DFT results

compound	space group	measured	functional	formation energy from the elements [eV per atom]
Tb2PtAl6Si4	R-3m	-	r2SCAN meta-GGA	-0.59
AcRhSi	P213	-	r2SCAN meta-GGA	-1.02
NiAs	I4/mmm	NiAs (hexagonal, P63/mmc): formation enthalpy = -72 kJ/mol (298 K)	r2SCAN meta-GGA	-0.12
K2PtAs2	Cmcm	-	r2SCAN meta-GGA	-0.62
BiCdSbO6	P312	-	r2SCAN+rVV10	-1.30
Na2LaPt2	P-3m1	-	r2SCAN+rVV10	-0.49
Y2Ni2Br	P63/mmc	-	DFT (PBEsol)	-0.80
B2 MnZn	Pm-3m	-	r2SCAN meta-GGA	-0.11